Compound & Space group & Theory & Electron DOS mass m_de [m₀] & Conduction-band effective DOS at 300 K [cm⁻³] & Energy separation to the next conduction band [eV] & Hole effective mass m_h* [m₀] & Hole DOS mass m_dh [m₀] & Hole effective density of states (Nv) at 300 K [cm⁻³] \\
\hline
rubidium aluminate & Fd3̄m & DFT (r2SCAN) & 0.40 & 6.3e+18 & 2.71 & 2.0 & 11 & 8.9e+20 \\